Relaxed structures from a DFT study of the reaction Cu(Me-amd)* → Cu* + Me-amd* on Al-terminated θ-CuAl2(001) precovered with 16.4 H per nm²

They can include metastable forms and reference structures, such as a clean host or a free molecule. Learned potentials proposed many of the starting structures, and made any amorphous part.

A slab (Al64Cu24H24), relaxed in rev-vdW-DF2 with the first 48 atoms held:
112
Lattice="12.0884 0 0 0 12.0884 0 0 0 25" pbc="T T F"
Al 3.979 0.957 6
Al 10.023 0.957 6
Al 0.957 2.065 6
Al 7.001 2.065 6
Al 5.088 3.979 6
Al 11.132 3.979 6
Al 2.065 5.088 6
Al 8.11 5.088 6
Al 3.979 7.001 6
Al 10.023 7.001 6
Al 0.957 8.11 6
Al 7.001 8.11 6
Al 5.088 10.023 6
Al 11.132 10.023 6
Al 2.065 11.132 6
Al 8.11 11.132 6
Cu 0 0 7.218
Cu 6.044 0 7.218
Cu 3.022 3.022 7.218
Cu 9.066 3.022 7.218
Cu 0 6.044 7.218
Cu 6.044 6.044 7.218
Cu 3.022 9.066 7.218
Cu 9.066 9.066 7.218
Al 2.065 0.957 8.435
Al 8.11 0.957 8.435
Al 5.088 2.065 8.435
Al 11.132 2.065 8.435
Al 0.957 3.979 8.435
Al 7.001 3.979 8.435
Al 3.979 5.088 8.435
Al 10.023 5.088 8.435
Al 2.065 7.001 8.435
Al 8.11 7.001 8.435
Al 5.088 8.11 8.435
Al 11.132 8.11 8.435
Al 0.957 10.023 8.435
Al 7.001 10.023 8.435
Al 3.979 11.132 8.435
Al 10.023 11.132 8.435
Cu 0 0 9.653
Cu 6.044 0 9.653
Cu 3.022 3.022 9.653
Cu 9.066 3.022 9.653
Cu 0 6.044 9.653
Cu 6.044 6.044 9.653
Cu 3.022 9.066 9.653
Cu 9.066 9.066 9.653
Al 3.952 0.923 10.607
Al 9.966 0.873 10.743
Al 0.851 2.183 10.726
Al 8.145 5.13 10.826
Al 3.901 6.93 10.753
Al 7.052 8.076 10.795
Al 11.151 9.953 10.841
Al 7.247 1.827 10.924
Al 11.058 4.103 10.915
Al 4.865 4.2 10.901
Al 1.994 5.082 10.899
Al 10.052 7.029 10.881
Al 0.982 8.029 10.883
Al 5.101 10.035 10.89
Al 8.077 11.089 10.9
Al 1.727 10.76 11.016
H 5.973 2.937 11.479
H 2.923 12.031 11.558
Cu 12.037 0.022 12.1
Cu 2.964 3.068 12.143
Cu 6.076 5.994 12.126
Cu 3.111 9.003 12.133
Cu 9.125 9.118 12.116
Cu 9.057 3.075 12.153
Cu 12.073 6.096 12.195
Cu 6.084 12.033 12.206
Al 5.269 8.114 12.81
Al 2.066 0.945 12.88
Al 5.007 1.998 12.882
Al 11.179 2.153 12.865
Al 10.009 11.158 13.128
Al 7.163 4.074 13.241
H 8.144 8.466 13.212
Al 1.13 4.177 13.407
Al 10.903 7.979 13.439
Al 7.901 1.22 13.542
Al 4.113 4.92 13.488
Al 10.181 4.956 13.472
H 2.409 8.806 13.526
Al 7.247 10.179 13.477
Al 4.268 10.887 13.496
H 9.07 6.28 13.592
H 0.189 9.048 13.614
H 3.14 6.3 13.668
Al 1.682 7.169 13.683
H 3.051 0.038 13.887
H 5.958 3.013 13.875
H 9.279 0.302 13.979
H 0.057 2.904 14.032
H 6.013 9.039 14.001
Al 0.36 10.67 14.044
Al 7.476 6.565 14.104
H 10.794 10.675 14.613
H 7.511 4.856 14.703
H 1.62 4.689 14.853
H 7.826 10.577 14.918
H 7.507 1.632 15.037
H 4.609 4.643 14.983
H 10.507 4.598 14.996
H 10.454 7.782 14.958
H 4.489 10.511 15.034
H 1.299 7.414 15.212
H 1.289 10.911 15.307
H 7.274 7.348 15.468
